Computed values

With HSE06, we obtain for B_Al–Zr_Al in wurtzite aluminium nitride [P6_3mc, hexagonal] (charge 0, spin 1/2, about C1 symmetry, nucleus: N with 3 Al at 1.86 to 1.87 Å and 1 Zr at 2.11 Å, 2.11 Å from the atom with the most spin) a ¹⁴N isotropic hyperfine coupling constant of -1.50 MHz, a dipolar hyperfine coupling T of ¹⁴N (A∥ = A_iso + 2T) of 1.70 MHz, a ¹⁴N quadrupole coupling constant e²qQ/h of -0.67 MHz, a quadrupolar asymmetry parameter η_Q of 0.88, a Voronoi atomic spin population ρ of 0.043 electrons and a p-projected spin magnetization within the atom's PAW sphere of 0.010 electrons.